{"compound": "Mo3 S4 Te4 W1", "space_group": "P-6m2, no. 187", "system": "neutral sulfur vacancy defect (VS) (next to 3 W), 48-atom supercell, referenced to the pure elements", "method": "BEEF-vdW", "remark": "doubtful: it includes the strain energy of another functional's geometry", "E_f [eV]": 3.57}
{"compound": "Nb1 Rh1", "system": "(001) film, ~11 Å thick, outermost Nb replaced by Zr", "method": "r²SCAN", "work function Φ [eV]": 4.04}
{"compound": "C2 Hf1 N3 Ti4(110) surface", "space_group": "I4mm, no. 107", "system": "8.6 Å thick layer", "method": "HISS", "remark": "doubtful: it includes the strain energy of another functional's geometry", "surface energy γ [J/m^2]": 1.56}
{"compound": "PdAu3Al", "space_group": "C2/m", "method": "HSE", "remark": "doubtful: it includes the strain energy of another functional's geometry", "E_f [eV atom⁻¹]": -0.36}
{"compound": "Cd1 Hg2 Se2 Te1", "space_group": "Cmc21, no. 36", "method": "MACE-MPA-0 (machine-learned potential)", "Hill-averaged shear modulus GH [GPa]": 12.71, "VRH Young's modulus [GPa]": 34.18, "ν_VRH": 0.345, "longitudinal wave velocity of the polycrystalline aggregate [km/s]": 2.819, "polycrystalline shear wave velocity [km/s]": 1.373, "Debye temperature (elastic) [K]": 143.5}
{"compound": "In1 O8 V2 Y1(100) surface", "space_group": "I-4m2, no. 119", "system": "7.0 Å thick layer", "method": "HISS", "electron affinity [eV]": 4.06}
{"compound": "Ca2Pb2TeS3", "space_group": "I4/mmm", "method": "r²SCAN", "V/N [A^3/atom]": 27.4}
{"compound": "IrMnO4", "space_group": "I41md", "system": "neutral O interstitial, 24-atom cell", "method": "HLE17", "remark": "doubtful: the cells may be in different spin or electronic states, so their differences needn't come from the stated change", "total magnetic moment per cell [μB]": 0.007, "maximum spin magnetic moment on a single atom [μB]": 3.092}
{"compound": "As1 Mg2 P3 Sn2", "space_group": "C2, no. 5", "system": "phosphorus-site silicon (SiP) (site 1 of 2), site fraction 1/12", "method": "GGA-PBEsol", "remark": "doubtful", "total magnetic moment per cell [μB]": 0.111, "maximum spin magnetic moment on a single atom [μB]": 0.035}
{"compound": "Mo1 Re1 S8 W2", "space_group": "Imm2, no. 44", "system": "tungsten-site bismuth (BiW), site fraction 1/4", "method": "rVV10", "substitutional energy [eV]": 5.41}
{"compound": "Sr3BiO6", "space_group": "R-3", "system": "Sb substituting for Bi (site 2 of 2), 1 in 4", "method": "rev-vdW-DF2", "DOS within ~0.4 eV of EF [states/eV per atom]": 0.949}
{"compound": "Cd4 Cu6 Pd1 Pt1", "space_group": "R-3m, no. 166", "method": "r²SCAN", "DOS within ~0.4 eV of EF [states/eV per atom]": 0.275}
{"compound": "Br2 H4 Mn1 O2", "space_group": "C2/m, no. 12", "system": "neutral interstitial manganese (Mn_{i}), 36-atom supercell, referenced to the pure elements", "method": "HSE", "remark": "not the ground state; doubtful: it includes the strain energy of another functional's geometry", "E_f [eV]": 1.24}
{"compound": "YbIr2", "space_group": "Fd-3m", "system": "neutral Yb vacancy, 24-atom cell, Yb-rich", "method": "rSCAN", "remark": "doubtful: it includes the strain energy of another functional's geometry", "E_f [eV]": 4.69}
{"compound": "Bi1 Ni1 Se1(001) surface", "space_group": "P213, no. 198", "system": "9.2 Å thick layer", "method": "GGA-PBEsol", "DOS within ~0.2 eV of EF [states/eV per atom]": 0.513}
{"compound": "Al2 Ge1 Se1(110) surface", "space_group": "I-42d, no. 122", "system": "10.1 Å thick layer", "method": "DFT-LDA", "remark": "doubtful: it includes the strain energy of another functional's geometry", "surface energy γ [J/m^2]": 0.78}